formula, system, functional, remark, spin-up RA product [fΩ m²], spin-down specific resistance [fΩ m²]
Co impurity at the fcc Ir Σ9 (221)[1-10] symmetric tilt GB, "substitutional (Ir replaced), solute loading 4.51 atoms per nm²", LDA + Landauer transport, the same calculation in r2SCAN missed its lab check on pure metals' clean boundaries; the functionals differ widely on the added resistance; what a magnetic solute adds depends strongly on the functional; may not be converged, 1.55, 1.32